Simulation summary

Calculations on a Ga atom (bonded to 4 O; to 5 O without the defect; 2.95 Å from the defect) at an O vacancy with two H 4.2 and 7.2 Å away (charge +2; as one H on metal and a hydroxyl; the missing O was bonded to 3 Ga; the metals nearest to the vacant site are Ga at 1.9 Å, Ga at 2.2 Å, Ga at 2.3 Å, Ga at 3.0 Å and Ga at 3.0 Å) in amorphous In-Ga mixed oxide with a molar In-to-Ga ratio of 1:5 with HSE06 on r²SCAN geometries (remark: such values missed their lab check; a learned potential made the glass) yield a C_Q (e²qQ/h) of ⁷¹Ga of 23.5 MHz.